First-principles data

- orthorhombic Hg₃STe₃Zn (space group Pmm2): Stillinger-Weber (force field) bulk modulus 50 GPa
- orthorhombic V-Cu-Pd compound V₂Cu₃Pd₃ (space group Fmmm): r2SCAN meta-GGA bulk modulus 156 GPa
- tetragonal Fe-Co-Pd-Ni compound Fe₄CoPd₂Ni (space group I4/mmm): DFT-LDA bulk modulus 212 GPa
- tetragonal Br₅ClCs₂Hf (space group I4mm): PET-MAD-S 1.6 (machine-learned potential) bulk modulus 12 GPa
- SrPb3Po4 (space group Pm-3m): DFT (PBEsol) bulk modulus 39 GPa
- tetragonal ORbS₂V₂ (space group P4/mmm): r2SCAN meta-GGA bulk modulus 60 GPa
- tetragonal Cr-Mn compound Cr₃Mn₄ (space group I4/mmm): PET-OMat-S (machine-learned potential) bulk modulus 118 GPa
- orthorhombic Au-In compound Au₂In (space group Pnma): PET-OMat-S (machine-learned potential) bulk modulus 68 GPa
- orthorhombic Zr-Co-Ni compound Zr₂Co₂Ni (space group Immm): EAM (force field) bulk modulus 145 GPa
- orthorhombic Co-Pt-Ni compound Co₂PtNi (space group Pmmm): r2SCAN meta-GGA bulk modulus 224 GPa
- monoclinic AlAs₂In₆Sb₅ (space group Cm): SevenNet-0 (machine-learned potential) bulk modulus 40 GPa
- tetragonal sodium gallium telluride NaGaTe₂ (space group I4/mcm): DFT (PBEsol) bulk modulus 26 GPa
- W4Se5O3 (space group Cm): PET-MAD-S 1.6+D3(BJ) (machine-learned potential) bulk modulus 51 GPa
- trigonal PtS₂Se₂Ti (space group P-3m1): rev-vdW-DF2 bulk modulus 43 GPa
- FeSn4 (space group P4/mcc): HSE06 hybrid DFT bulk modulus 68 GPa
- tetragonal Co-Pt-Ni compound Co₃PtNi₂ (space group I4₁/amd): PET-OMat-S (machine-learned potential) bulk modulus 168 GPa